DFT results

Q: What does RPBE+D3 give for the (100) facet of Li2Sn5 (P4/mbm, tetragonal) (5.1 Å film)?
A: The DOS near E_F (about ±0.2 eV) is 0.446 states/eV per atom.

Q: What does PBE give for the (001) facet of Ag3Au (Pmmn, orthorhombic) (14.9 Å film) (remark: doubtful: the k-mesh, or the interpolation on it, may be too coarse)?
A: The DOS near E_F (about ±0.2 eV) is 0.260 states/eV per atom.

Task: estimate the PBEsol+SOC result for a (111) slab of Al (about 9 Å thick).
Answer: DOS near E_F (about ±0.2 eV) 0.458 states/eV per atom

Task: estimate the r2SCAN result for the (10-10) surface of hexagonal NiSe (P63/mmc) (6.3 Å film) (remark: doubtful).
Answer: DOS near E_F (about ±0.2 eV) 0.617 states/eV per atom

Task: estimate the PBEsol result for a (100) film of Y2Sc3N5 (about 10 Å thick ({211} on the underlying cubic axes), with In for the outermost Y).
Answer: DOS near E_F (about ±0.2 eV) 0.501 states/eV per atom

Q: What does PBE give for CoH6Sr2 (Fm-3m, cubic)?
A: The DOS near E_F (about ±0.2 eV) is 0.182 states/eV per atom.

Task: estimate the PBEsol result for the (100) facet of HfMoSi (Pnma, orthorhombic) (6.9 Å film).
Answer: DOS near E_F (about ±0.2 eV) 0.838 states/eV per atom

Q: What does LDA give for the (110) facet of CuSn4 (Ccce, orthorhombic) (5.6 Å film) (remark: doubtful)?
A: The DOS near E_F (about ±0.2 eV) is 0.423 states/eV per atom.